Computed values

In2TeSe (space group P4/mmm), neutral Te vacancy, 32-atom cell by GGA-PBE -> average outward displacement of the defect's nearest neighbors -0.293 angstrom, maximum atomic displacement in the host lattice 0.299 angstrom
Ta2Nb4AsP5 (space group Cm, no. 8), neutral As-on-P antisite (site 2 of 5), 36 atoms per supercell by r²SCAN -> average outward displacement of the defect's nearest neighbors 0.044 angstrom, maximum atomic displacement in the host lattice 0.049 angstrom